Calculated properties

Q: What does a mean-field microkinetic model on rev-vdW-DF2 (worse than guessing on published processes) give for the thermal Cu(hfac)(cod)/HCOOH ALD process for Cu on Cu(111) (doses: 10 Pa for 2 s then 100 Pa for 10 s, with 5 s purges, cod: 1,5-cyclooctadiene, hfac: hexafluoroacetylacetonate) (remark: this model missed its lab check; the precursor already loosens a ligand as it lands; the model has no sink for the precursor's carbon, so any that stays limits growth; self-limited growth)?
A: The net Cu growth per cycle at 100 °C is 2.9 atoms/nm², the net Cu growth per cycle at 200 °C is 5.2 atoms/nm², the net Cu growth per cycle at 300 °C is 6.6 atoms/nm² and the net Cu growth per cycle at 400 °C is 3.0 atoms/nm².

Q: What does r²SCAN give for an O atom (bonded to 2 In and 1 Zn; 1.97 Å from the defect) at an O vacancy (charge +2; the missing O was bonded to 3 In and 1 Ga; nearest metals In at 2.0 Å, In at 2.2 Å, Ga at 2.4 Å, In at 2.8 Å and Zn at 3.6 Å) in amorphous InGaZnO4 of low density (4.75 g/cm³) (remark: not checked against measurements; a learned potential made the glass; includes a lasting rearrangement of the glass; without the cell's charged background, about 0.2 eV higher per unit of positive charge; with the core hole its sign may differ)?
A: The O 1s binding energy shift in the initial-state approximation, relative to the O mean in the pristine film is 0.04 eV and the initial-state O 1s core-level binding energy shift relative to the same atom in the defect-free structure is 0.38 eV.

Q: What does r²SCAN-D4/SMD//B3LYP-D4 give for the aqueous cleavage of the Si-O bond of SiF3-OSiF3 (a cluster model of SiO2) by H3PO4 (3 further explicit waters, etchant at 1 mol/L, associative path) (remark: this method missed its lab check)?
A: The relative Gibbs energy of the post-reaction complex (25 °C, separated reactants as zero) is 12.1 kJ/mol.

Q: What does HSE give for a nearest-neighbor N(O)–Si(Al) pair in alpha-Al2O3 in R-3c (charge +1, spin 1/2, about C1 symmetry, nucleus: Si with 5 O at 1.77 to 1.91 Å and 1 N at 1.80 Å, part of the defect, 1.8 Å from the atom with the most spin) (remark: the isotropic part lacks core polarization)?
A: The smallest-magnitude principal value of the ²⁹Si hyperfine tensor is 33.6 MHz, the middle principal silicon-29 HFC value by magnitude is 34.3 MHz and the silicon-29 hyperfine interaction along the principal axis of strongest coupling is 34.9 MHz.

Q: What does r²SCAN+rVV10 give for one H2 molecule on free-standing monolayer 1H-WS2 with a vacancy of one W and three of its S neighbours (cut from the upper face) (at its physisorption minimum on the upper side) (remark: the defect has reconstructed, with an atom moved to another site; the molecule can also react with the sheet)?
A: The computed Γ-point energy gap Eg in a supercell with 77 sheet atoms is 0.99 eV.

Q: What does rev-vdW-DF2 give for CH3CH2I(ads) → CH2CH2I(ads) + H(ads) on MeCp-covered Ru(0001) (1.9 MeCp/nm²) (supercell area of 1.59 nm²) (remark: this method missed its lab check on clean surfaces' barriers; an adsorbed state may be short-lived; the saddle is mainly another motion than the bond's breaking; further bonds break past the saddle; the top lies below the separated reactants or products)?
A: The ETS − E(separately adsorbed products) is -0.01 eV.

Task: estimate the HSE result for Mg on Zr's site next to interstitial H in monoclinic ZrO2 in P21/c (charge 0, spin 1/2, about C1 symmetry) (remark: this charge is never the stable one).
Answer: net unpaired spin on all hydrogen atoms combined 0.00 electrons, net unpaired spin on all magnesium atoms combined 0.00 electrons, net unpaired spin on all oxygen atoms combined 1.03 electrons and net unpaired spin on all zirconium atoms combined -0.04 electrons

Task: estimate the rev-vdW-DF2 result for the reaction Co(CO)2* → Co(CO)* + CO* on Al/Co-terminated CoAl(110) precovered with 13.2 Al per nm² (0.91 nm² cell) (remark: this method puts whole depositions too far uphill).
Answer: reaction energy relative to isolated adsorbed species, without coadsorbate interactions -0.44 eV

Task: estimate the r²SCAN result for a Zn atom (bonded to 4 O and 1 H; to 5 O without the defect; 1.92 Å from the defect) at an O vacancy holding two H (charge +2; as one H on metal and a hydroxyl; the missing O was bonded to 2 Ga and 1 Zn; nearest metals Ga at 1.7 Å, Zn at 2.0 Å, Ga at 2.5 Å, Zn at 2.9 Å and Ga at 3.1 Å) in amorphous GaZnO_x (Ga/Zn = 2/1) (remark: such values missed their lab check; a learned potential made the glass; includes a lasting rearrangement of the glass).
Answer: nuclear quadrupole coupling constant C_Q of ⁶⁷Zn 22.3 MHz and asymmetry parameter of the nuclear quadrupole interaction 0.55

Task: estimate the r²SCAN result for Co in P6_3/mmc (under [10-11] uniaxial tensile stress) (remark: not checked against measurements; this functional wrongly puts hcp cobalt above fcc, which may make its peak early).
Answer: critical engineering strain εc at peak tensile stress 6.2 %

Task: estimate the PBEsol on HSE06 geometries result for Sc on Hf's site next to Zr on Hf's site in HfO2 in Pca21 (charge 0, spin 1/2, about C1 symmetry, nucleus: Zr with 7 O at 2.02 to 2.29 Å, part of the defect, 3.73 Å from the atom with the most spin) (remark: the isotropic part is numerically unsure by about 3 MHz; the electron may be partly the host's own; the isotropic part lacks core polarization).
Answer: ⁹¹Zr Fermi contact term A_iso 1.58 MHz

Task: estimate the optB88-vdW//rev-vdW-DF2 result for the reaction SiH(CH3)3* → Si(CH3)3* + H* on Mo(110) precovered with 7.1 CH3 per nm² (1.12 nm² cell) (remark: the same calculation in rev-vdW-DF2 missed its lab check on clean surfaces' barriers).
Answer: reaction barrier measured from the adsorbed reactant 0.61 eV

Task: estimate the r²SCAN result for a Ga atom (bonded to 4 O; 2.52 Å from the defect) at interstitial H (charge -1; as a hydroxyl; nearest metals Ga at 2.5 Å, In at 2.7 Å, Ga at 2.7 Å, In at 2.9 Å and Ga at 3.1 Å) in amorphous In-Ga-Zn oxide (In:Ga:Zn = 3:1:1) (remark: such values missed their lab check; a learned potential made the glass; it may ionize in a larger cell; metals trap two of the electrons, and in HSE06 such forms are almost never as stable as charge +1; includes a lasting rearrangement of the glass).
Answer: ⁷¹Ga quadrupole coupling constant (C_Q) -7.3 MHz and asymmetry parameter of the nuclear quadrupole interaction 0.48

Task: estimate the ωB97M-V/C-PCM//B3LYP-D4 result for the aqueous oxidation of the Ge-Ge bond of GeH3-GeH3 (a cluster model of germanium) by H2O2 (3 further explicit waters, etchant at 1 mol/L, one-step oxidation) (remark: this method missed its lab check; ωB97M-V's barriers for Ge and SiGe are far above those from measured etch rates).
Answer: log10 k (Eyring, per bond, k in s⁻¹, 25 °C, 1 M etchant) -17.7

Task: estimate the r²SCAN+rVV10 on rev-vdW-DF2 geometries result for an ordered monolayer of the phosphonic acid C6H7O3P (R-PO(OH)2 → RPO3* + H2, R = phenyl) on bare Al(111) (3.63 molecules per nm², 1 per cell) (remark: not checked against measurements).
Answer: bare-substrate work function 4.17 eV

Task: estimate the rev-vdW-DF2//r²SCAN+rVV10 result for the ligand transfer O* + SOBr2 → O-SOBr* + Br*, which hands Br to a top Zn atom (originally bonded to 3 O) on bare wurtzite ZnO(10-10) (1.34 nm² cell) (remark: not checked against measurements).
Answer: E_rxn at the lowest-energy site found, separated reactants → product -2.72 eV